Simulation summary

Compound	Symmetry	System	Theory	Remark	Result
Si2BP	I-42d, no. 122	(100) surface, against: Si	HSE06, as a correction to r2SCAN+rVV10	-	HSE06-calculated ionization energy (IE) 5.05 eV; HSE06 electron affinity 4.11 eV
Sc2MoO6	P321	(10-10) surface	HSE06, as a correction to r2SCAN+rVV10	-	HSE06-calculated ionization energy (IE) 9.20 eV; HSE06 electron affinity 5.52 eV
LiAgTiF6	P-31c	(10-10) surface	HSE06, as a correction to r2SCAN+rVV10	about 0.7 eV more on a face of like energy	HSE06-calculated ionization energy (IE) 7.15 eV; depth of the HSE06 conduction band edge below the vacuum level at the most stable surface 3.12 eV
HgGa4Sb4Te	R3m, no. 160	(11-20) surface	HSE06, as a correction to r2SCAN+rVV10	-	HSE06-calculated ionization energy (IE) 4.82 eV; HSE06 electron affinity 4.26 eV